First-principles data

Q: What does transition-state theory on ωB97M-V//r2SCAN+rVV10 give for the reaction O-H* + Si2H6 → O-SiH2(SiH3)* + H2 on amorphous Al₂O₃ with 7.2 OH/nm² (1.11 nm² cell, gas at 10 Pa) (remark: r2SCAN+rVV10 missed its lab check on sticking probabilities; includes a surface proton's move; one patch of a glass that a learned potential made; the slab has a lower form; with estimated vibrations)?
A: The log10(r_net / s⁻¹) per site at 150 °C, competing reactions neglected is -6.9, the log10(r_net / s⁻¹) per site at 250 °C, competing reactions neglected is -5.7, the log10(r_net / s⁻¹) per site at 350 °C, competing reactions neglected is -4.9 and the log10(r_net / s⁻¹) per site at 450 °C, competing reactions neglected is -4.3.

Task: estimate the transition-state theory on optB88-vdW//r2SCAN+rVV10 result for the reaction Hf(NEtMe)4 → C12H31HfN4* + H* (by C-H scission; Hf(NEtMe)4 = tetrakis(ethylmethylamido)hafnium) at a full inhibitor layer of butanal (bound by butanal → C4H7O* + ½ H2; 4.0 per nm²), less one molecule per cell, on bare tungsten(110) (1.48 nm² cell, gas at 10 Pa) (remark: not checked against measurements; a product has no bond to the surface, and might desorb; assumes that the H is carried off; with estimated vibrations).
Answer: log10(r_net / s⁻¹) per site at 150 °C, competing reactions neglected -0.3, log10(r_net / s⁻¹) per site at 250 °C, competing reactions neglected -1.6 and log10(r_net / s⁻¹) per site at 350 °C, competing reactions neglected -2.5

Task: estimate the transition-state theory on rev-vdW-DF2//r2SCAN+rVV10 result for the reaction C5H7O2* + H* → Hacac at a full inhibitor layer of acetylacetone (enol) (bound by Hacac + OH* → C5H7O2* + H2O; 3.3 per nm²) on amorphous HfO₂ with 6.7 OH/nm² (1.19 nm² cell) (remark: r2SCAN+rVV10 missed its lab check on layers' densities and losses; one patch of a glass that a learned potential made; the loss may only thin the layer).
Answer: log10(r_net / s⁻¹) per site at 150 °C, competing reactions neglected -6.1, log10(r_net / s⁻¹) per site at 250 °C, competing reactions neglected -1.2, log10(r_net / s⁻¹) per site at 350 °C, competing reactions neglected 2.0 and log10(r_net / s⁻¹) per site at 450 °C, competing reactions neglected 4.0

Task: estimate the transition-state theory on optB88-vdW//r2SCAN+rVV10 result for the reaction O-[C4H12NSi]* + MoCl5 → O-MoCl4* + [C4H12NSi]Cl at a full inhibitor layer of bis(dimethylamino)dimethylsilane (bound by SiMe2(NMe2)2 + H* → SiC4H12N* + C2H7N; 1.4 per nm²) on Cu₂O(100) model of the Cu native oxide, with 5.6 bridging OH sites per nm² (1.43 nm² cell, gas at 10 Pa) (remark: not checked against measurements; with estimated vibrations).
Answer: log10(r_net / s⁻¹) per site at 250 °C, competing reactions neglected -6.2, log10(r_net / s⁻¹) per site at 400 °C, competing reactions neglected -1.9 and log10(r_net / s⁻¹) per site at 550 °C, competing reactions neglected -0.9

Q: What does transition-state theory on r2SCAN+rVV10 give for the reaction O-H* + SiH4 → O-SiH3* + H2 on amorphous SiO₂ with 4.1 OH/nm² (1.45 nm² cell, gas at 10 Pa) (remark: this method missed its lab check on sticking probabilities; one patch of a glass that a learned potential made; the slab has a lower form)?
A: The log10(r_net / s⁻¹) per site at 150 °C, competing reactions neglected is -12.0, the log10(r_net / s⁻¹) per site at 250 °C, competing reactions neglected is -9.5, the log10(r_net / s⁻¹) per site at 350 °C, competing reactions neglected is -7.8 and the log10(r_net / s⁻¹) per site at 450 °C, competing reactions neglected is -6.6.

Task: estimate the transition-state theory on optB88-vdW//r2SCAN+rVV10 result for the reaction Si-H* + AsH3 → Si-AsH2* + H2 on H/Si₀.₅Ge₀.₅(100)-(2×1) (two H per dimer, one on each atom) (1.22 nm² cell, gas at 10 Pa) (remark: r2SCAN+rVV10 missed its lab check on sticking probabilities; one random arrangement of the alloy; with estimated vibrations).
Answer: log10(r_net / s⁻¹) per site at 150 °C, competing reactions neglected -18.3, log10(r_net / s⁻¹) per site at 250 °C, competing reactions neglected -14.5, log10(r_net / s⁻¹) per site at 350 °C, competing reactions neglected -11.8 and log10(r_net / s⁻¹) per site at 450 °C, competing reactions neglected -9.9

Q: What does transition-state theory on optB88-vdW//r2SCAN+rVV10 give for the reaction Ru(tmm)(CO)3 → C7H5O3Ru* + H* (by C-H scission; Ru(tmm)(CO)3 = tricarbonyl(trimethylenemethane)ruthenium) at a full inhibitor layer of acetylacetone (enol) (bound by Hacac → C5H7O2* + ½ H2; 2.7 per nm²) on bare cobalt(0001) (1.47 nm² cell, gas at 10 Pa) (remark: not checked against measurements; an unconfirmed saddle; assumes that the H is carried off; the inhibitors move aside, over an unknown barrier; the top may be a constrained point on the way into the layer; with estimated vibrations)?
A: The log10(r_net / s⁻¹) per site at 150 °C, competing reactions neglected is -16.8, the log10(r_net / s⁻¹) per site at 250 °C, competing reactions neglected is -13.8 and the log10(r_net / s⁻¹) per site at 350 °C, competing reactions neglected is -11.8.

Task: estimate the transition-state theory on rev-vdW-DF2//r2SCAN+rVV10 result for the reaction MoF6 → MoF5* + F* at a full inhibitor layer of aniline (bound by aniline → C6H6N* + ½ H2; 4.5 per nm²), less one molecule per cell, on bare TiN(100) (1.78 nm² cell, gas at 10 Pa) (remark: not checked against measurements; from a constrained structure, not a true saddle; the adsorbed precursor is ionized, so this holds only at about one per cell; the rate leaves out the wait in a deeper state, so may be far too fast; the top may be a constrained point on the way into the layer; with estimated vibrations).
Answer: log10(r_net / s⁻¹) per site at 250 °C, competing reactions neglected 4.2, log10(r_net / s⁻¹) per site at 400 °C, competing reactions neglected 4.1 and log10(r_net / s⁻¹) per site at 550 °C, competing reactions neglected 4.1

Task: estimate the transition-state theory on ωB97M-V//r2SCAN+rVV10 result for the reaction [C2H3O2]* + RuCpEt(CO)2 → [C2H3O2]Ru(C5H5)Et(CO)* + CO (RuCpEt(CO)2 = dicarbonyl(cyclopentadienyl)(ethyl)ruthenium) at a full inhibitor layer of acetic acid (bound by AcOH + NH2* → C2H3O2* + NH3; 4.3 per nm²) on amorphous Si₃N₄ film surface with NH₂ and NH site densities of 4.3 and 4.3 nm⁻², respectively (1.16 nm² cell, gas at 10 Pa) (remark: not checked against measurements; from a constrained structure, not a true saddle; its edge-sharing tetrahedra may be unusually reactive; one patch of a glass that a learned potential made; the separated products may be too high; the slab has a lower form; with estimated vibrations).
Answer: log10(r_net / s⁻¹) per site at 150 °C, competing reactions neglected -20.2, log10(r_net / s⁻¹) per site at 250 °C, competing reactions neglected -17.0 and log10(r_net / s⁻¹) per site at 350 °C, competing reactions neglected -14.9

Q: What does transition-state theory on optB88-vdW//r2SCAN+rVV10 give for the reaction toluidine → C7H8N* + H* (by C-H scission; toluidine = p-toluidine) on bare molybdenum(110) (1.12 nm² cell, gas at 10 Pa) (remark: r2SCAN+rVV10 missed its lab check on sticking probabilities)?
A: The log10(r_net / s⁻¹) per site at 150 °C, competing reactions neglected is 4.4, the log10(r_net / s⁻¹) per site at 250 °C, competing reactions neglected is 4.3, the log10(r_net / s⁻¹) per site at 350 °C, competing reactions neglected is 4.3 and the log10(r_net / s⁻¹) per site at 450 °C, competing reactions neglected is 4.3.

Q: What does transition-state theory on rev-vdW-DF2//r2SCAN+rVV10 give for the reaction HfCl4 → HfCl3* + Cl* on bare copper(100) (1.01 nm² cell, gas at 10 Pa) (remark: this method missed its lab check on sticking probabilities; the product can fall back, so it assumes a further step that takes 1 s)?
A: The log10(r_net / s⁻¹) per site at 150 °C, competing reactions neglected is -2.4, the log10(r_net / s⁻¹) per site at 250 °C, competing reactions neglected is -4.2, the log10(r_net / s⁻¹) per site at 350 °C, competing reactions neglected is -5.5 and the log10(r_net / s⁻¹) per site at 450 °C, competing reactions neglected is -6.3.

Task: estimate the transition-state theory on rev-vdW-DF2//r2SCAN+rVV10 result for the reaction AlMe3 → C3H8Al* + H* (by C-H scission; AlMe3 = trimethylaluminium) at a full inhibitor layer of butanethiol (bound by BuSH → C4H9S* + ½ H2; 5.7 per nm²), less one molecule per cell, on bare Ru(0001) (1.57 nm² cell, gas at 10 Pa) (remark: not checked against measurements; assumes that the H is carried off; from a constrained structure, not a true saddle; other bonds change too; the top may be a constrained point on the way into the layer; with estimated vibrations).
Answer: log10(r_net / s⁻¹) per site at 150 °C, competing reactions neglected -1.3, log10(r_net / s⁻¹) per site at 250 °C, competing reactions neglected -1.3 and log10(r_net / s⁻¹) per site at 350 °C, competing reactions neglected -1.2

Task: estimate the transition-state theory on r2SCAN+rVV10 result for the reaction BuSH → SH* + C4H9* (BuSH = butanethiol) on bare tantalum(110) (1.23 nm² cell, gas at 10 Pa) (remark: this method missed its lab check on sticking probabilities; a lower path may exist; with estimated vibrations).
Answer: log10(r_net / s⁻¹) per site at 150 °C, competing reactions neglected 4.4, log10(r_net / s⁻¹) per site at 250 °C, competing reactions neglected 4.4, log10(r_net / s⁻¹) per site at 350 °C, competing reactions neglected 4.3 and log10(r_net / s⁻¹) per site at 450 °C, competing reactions neglected 4.3

Task: estimate the transition-state theory on rev-vdW-DF2//r2SCAN+rVV10 result for the reaction Si-H* + HfCp2Cl2 → Si-Cl* + HfH(C5H5)2Cl (HfCp2Cl2 = dichlorobis(cyclopentadienyl)hafnium) on H-capped silicon (100)-(2×1) surface, one H on each atom of the dimers (1.18 nm² cell, gas at 10 Pa) (remark: this method missed its lab check on sticking probabilities).
Answer: log10(r_net / s⁻¹) per site at 150 °C, competing reactions neglected -10.9, log10(r_net / s⁻¹) per site at 250 °C, competing reactions neglected -9.1, log10(r_net / s⁻¹) per site at 350 °C, competing reactions neglected -7.9 and log10(r_net / s⁻¹) per site at 450 °C, competing reactions neglected -7.0